Computed values

When the initial uptake of tricarbonyl(trimethylenemethane)ruthenium after the inhibitor acetylacetone (enol) (100 Pa; a layer with a one-molecule gap in each cell wherever it stays) on bare Ru(0001) vs. methylated amorphous SiO₂ standing in for SiOCH, σ(Si-CH₃) = 2.8 nm⁻², σ(OH) = 1.4 nm⁻² (precursor supplied at 10 Pa) is calculated with transition-state theory on r2SCAN+rVV10 (no better than guessing on published processes) (remark: this method missed its lab check on sticking probabilities; first steps on ideal surfaces, not a film's selectivity; one patch of a glass that a learned potential made; the slab may have a lower form; this approach missed its lab check on selectivity; uptake on Ru(0001) is rough; uptake on SiOCH may be too low), the log10 of the Ru(0001)/SiOCH uptake rate ratio at 150 °C is 11.0.